Computed values

With r²SCAN+rVV10, we obtain for the etch step (*O)2SiF2 + HF(g) → (*O)SiF3 + *OH (HF breaking the Si-O back bond, with a neighbouring group of the surface as the proton's relay; once the site has reacted with 1 HF) on amorphous SiO2 with 4.1 OH per nm² (at a site where one Si atom starts bonded to F at 1.57, F at 1.57, O at 1.61, O at 1.61 Å, 1.45 nm² cell) (remark: one patch of a glass that a learned potential made; one site of one small amorphous model; the surface is metastable, as it has a lower form) a length of the newly formed Si-F bond in the product of 1.58 Å, a length of the new O-H bond in the product (shorter of two) of 0.96 Å and a length of the new O-H bond in the product (longer of two) of 0.97 Å. Calculations on the etch step (*O)2(*SiF)SiF + HF(g) → (*O)2SiF2 + *SiHF (HF breaking the Si-Si dimer bond; O inserted in two of its back bonds) on F/Si(100)-(2×1) with F-Si-Si-F dimers (lateral cell size: 1.18 nm²) with r²SCAN+rVV10 yield a length of the newly formed Si–F bond in the product of 1.56 Å and a length of the newly formed Si–H bond in the product of 1.48 Å.